| Crystal | Symmetry | Theory | Remark | Heat of formation [eV atom⁻¹] |
|---|---|---|---|---|
| ordered Zn₀.₂₅Cd₀.₇₅Se | No. 215 | SCAN+rVV10 | doubtful: it includes the strain energy of another functional's geometry | -0.7 |